First-principles data

Q: What does r²SCAN give for Zr substituting for W in W2RhCo (space group I4/mmm) (1 in 16)?
A: The unit-cell parameter a is 3.817 Å, the cell length c is 7.656 Å, the mean dopant–neighbour distance over the 12 closest atoms is 2.761 Å and the ΔV/V (per-atom volumes) is 1.126 %.

Q: What does r²SCAN give for P substituting for B (site 1 of 4) in Fe5NiB6 (space group Amm2) (1 in 18) (remark: doubtful: it relaxed to a cell whose proportions differ from the given one's by over 8%)?
A: The energy of substitution is 1.4 eV.

Q: What does r²SCAN give for P substituting for N in SrIrBN (space group P4/nmm) (1 in 8)?
A: The energy of substitution is 1.9 eV.

Q: What does HSE give for the (110) surface plane of CoAg$_{3}$Zn$_{4}$ (space group P4/mmm) (10.1 Å film)?
A: The WF is 4.4 eV.

Q: What does r²SCAN give for the (100) surface plane of Sr$_{2}$TaO$_{4}$ (space group I4/mmm) (8.0 Å film)?
A: The average nearest-neighbor distance is 2.117 Å, the geometric slab thickness excluding atomic radii is 6.319 Å and the shortest interatomic distance d$_{min}$ is 1.929 Å.

Task: estimate the SOGGA result for Hf$_{2}$Mn$_{3}$Ge (space group P6$_{3}$/mmc).
Answer: magnetic moment 0.2 μ_B/atom

Q: What does OFR2 give for a neutral rhodium-on-silicon antisite defect (Rh$_{Si}$) in MgRh$_{2}$Si (space group P4/mmm) (32-atom cell, from the pure elements) (remark: doubtful: it includes the strain energy of another functional's geometry)?
A: The defect formation energy is 2.3 eV.

Task: estimate the HSE result for Sc2ZrAl6 (space group P6/mmm) (remark: doubtful: it includes the strain energy of another functional's geometry).
Answer: ΔE$_{f}$ -0.5 eV/atom

Q: What does r²SCAN give for Mg$_{4}$Sc$_{4}$CoNi (space group Cmmm) (remark: doubtful)?
A: The cell volume per atom is 20 Å^3/atom.

Task: estimate the r²SCAN result for an arsenic atom occupying a phosphorus lattice site (As$_{P}$) (next to 2 Sc and 4 Zr) in ScZrP$_{2}$ (space group P4/mmm) (1 in 16).
Answer: energy of substitution 0.4 eV

Task: estimate the HSE result for the (100) surface plane of In$_{3}$Al$_{2}$As$_{4}$Sb (space group Imm2) (8.5 Å film).
Answer: computed min. direct gap 1.653 eV

Q: What does HSE give for the (100) surface plane of YPd$_{2}$Si$_{2}$ (space group I4/mmm) (10.2 Å film)?
A: The mean density of states in a window of roughly ±0.2 eV centred on E$_{F}$ is 0.466 states/eV per atom.

Q: What does r2SCAN+D3(BJ) give for a 2D form of Mn$_{2}$CoO$_{6}$ (space group C2/m) (1 layer) (remark: not the ground state)?
A: The average nearest-neighbor distance is 1.879 Å, the out-of-plane distance between the outermost atoms is 1.903 Å, the unit-cell parameter a is 2.838 Å and the unit-cell edge length b is 14.65 Å.

Task: estimate the r2SCAN+SOC result for the (010) surface plane of Mg$_{2}$Pb$_{2}$Se$_{3}$Te (space group P1) (4.2 Å film) (remark: doubtful: it includes the strain energy of another functional's geometry).
Answer: surface energy σ 0.2 J m⁻²

Task: estimate the PET-OMAD-S (machine-learned potential) result for the (001) surface plane of Sc$_{5}$CN$_{4}$ (space group I4/m) (4.5 Å film).
Answer: surface energy σ 1.4 J m⁻²

Q: What does r²SCAN give for the (100) surface plane of Ta$_{5}$Cr (space group Cmmm) (9.2 Å film)?
A: The WF is 4.8 eV.

Task: estimate the LDA result for a neutral missing barium atom (v$_{Ba}$) in Ba$_{2}$Zn$_{3}$In$_{2}$ (space group C2/m) (28-atom cell).
Answer: mean density of states in a window of roughly ±0.4 eV centred on E$_{F}$ 0.647 states/eV per atom

Q: What does LDA give for In substituting for Hg in BeHgS2 (space group P-4m2) (1 in 8) (remark: doubtful: it includes the strain energy of another functional's geometry)?
A: The energy of substitution is 0.4 eV.

Q: What does PBEsol+DMFT give for TiVGe (space group I4/mmm)?
A: The largest local d moment surviving at long times in the paramagnet is 0.175 μB, the instantaneous d-shell moment (maximum over sites) is 1.851 μB and the quasi-particle mass in units of the bare band mass is 1.246.

Task: estimate the r2SCAN+rVV10 result for neutral hydrogen in an interstitial position (H$_{i}$) in HgMnF$_{6}$ (space group R$\bar{3}$) (32-atom cell, from the pure elements).
Answer: defect formation energy -0.6 eV

Task: estimate the r²SCAN result for a bismuth atom occupying a tin lattice site (Bi$_{Sn}$) in MgLaSn (space group P6$_{3}$/mmc) (1 in 12).
Answer: unit-cell parameter a 4.828 Å, cell length c 17.10 Å, mean dopant–neighbour distance over the 3 closest atoms 2.903 Å and ΔV/V (per-atom volumes) 0.322 %

Q: What does r²SCAN give for a tellurium atom occupying an antimony lattice site (Te$_{Sb}$) (site 1 of 3) in GaAl$_{2}$Sb$_{3}$ (space group Cc) (16.7% Te)?
A: The unit-cell parameter a is 7.537 Å, the unit-cell edge length b is 13.27 Å, the cell length c is 7.610 Å, the mean dopant–neighbour distance over the 4 closest atoms is 2.765 Å and the ΔV/V (per-atom volumes) is 2.250 %.

Q: What does r2SCAN+D3(BJ)-ATM give for a gallium atom occupying a zinc lattice site (Ga$_{Zn}$) (site 1 of 2) in CdZn$_{3}$S$_{4}$ (space group P$\bar{4}$m2) (1 in 12) (remark: doubtful: it includes the strain energy of another functional's geometry)?
A: The energy of substitution is 1.7 eV.

Q: What does r²SCAN give for the (100) surface of Mg2YAu2 (space group I4/mmm) (8.1 Å film)?
A: The computed energy gap is 0.0 eV.

Task: estimate the OFR2 result for a cadmium atom occupying an indium lattice site (Cd$_{In}$) in La$_{2}$Pd$_{4}$InAl (space group P$\bar{3}$m1) (1 in 4).
Answer: mean density of states in a window of roughly ±0.4 eV centred on E$_{F}$ 0.531 states/eV per atom

Q: What does HSE give for a neutral selenium-on-tellurium antisite defect (Se$_{Te}$) in Cu$_{3}$NbSe$_{3}$Te (space group R3m) (32-atom cell)?
A: The computed largest gap near E$_{F}$ is 1.970 eV and the computed occupied-unoccupied gap is 1.970 eV.

Q: What does rVV10 give for Sb₂OSSe (space group C2/m, monoclinic) (remark: without LO-TO splitting)?
A: The top zone-centre optical mode is 557 1/cm.

Q: What does HSE give for the (010) surface plane of Mg$_{3}$Se$_{2}$Te (space group Cc) (6.5 Å film)?
A: The average nearest-neighbor distance is 2.554 Å, the geometric slab thickness excluding atomic radii is 4.898 Å and the shortest interatomic distance d$_{min}$ is 2.494 Å.

Q: What does HSE12s+SOC give for the (100) surface plane of HfPdGa$_{2}$ (space group Pnma) (9.8 Å film)?
A: The computed energy gap is 0.0 eV.

Task: estimate the GGA-PBEsol result for Ca$_{4}$Po$_{3}$Te (space group Pm$\bar{3}$m).
Answer: incompressibility 37 GPa

Q: What does r²SCAN give for an antimony atom occupying a sulfur lattice site (Sb$_{S}$) (site 2 of 4) in wurtz-kesterite Ag$_{2}$ZnSiS$_{4}$ (1 in 16)?
A: The energy of substitution is 2.5 eV.

Q: What does LDA give for a niobium atom occupying an iridium lattice site (Nb$_{Ir}$) in Sr$_{4}$IrO$_{6}$ (space group R$\bar{3}$c) (1 in 4)?
A: The net μ$_{spin}$ per cell is 2 μB and the max. atomic spin moment m$_{s}$ is 0.531 μB.